First-principles data

Q: What does DFT-r2SCAN give for ScIn2CrS6 [R3]?
A: The energy separation to the next valence band of the same spin is 0.00 eV.

Q: What does DFT-r2SCAN give for trigonal PdRbTeO<sub>6</sub> [P312, no. 149]?
A: The unscreened plasma frequency is 0.39 eV, the RMS Fermi velocity is 0.63 ×10⁵ m/s, the electrical resistivity times electron MFP is 251 ×10⁻¹⁶ Ω m², the lowest free-carrier plasma energy is 0.15 eV, the Drude plasma energy (maximum over directions) is 0.47 eV and the ρ<sub>0λ</sub> along the best axis is 193 ×10⁻¹⁶ Ω m².

Task: estimate the DFT-r2SCAN result for monoclinic Al<sub>3</sub>Cr<sub>4</sub>V<sub>2</sub>C<sub>3</sub> [C2/c, no. 15].
Answer: elastic tensor component C<sub>44</sub> 132 GPa, elastic tensor component C<sub>55</sub> 133 GPa, elastic tensor component C<sub>66</sub> 138 GPa, elastic tensor component C<sub>15</sub> 0.6 GPa, elastic tensor component C<sub>25</sub> 1.0 GPa and elastic tensor component C<sub>35</sub> 3.0 GPa

Task: estimate the r²SCAN+rVV10 result for monoclinic CdSb<sub>2</sub>Se<sub>4</sub> [C2/m, no. 12].
Answer: electron effective mass along b 0.15 m_e, electron mass 9° off the [101] direction 0.27 m_e and electron mass 24° off the [10−1] direction 0.31 m_e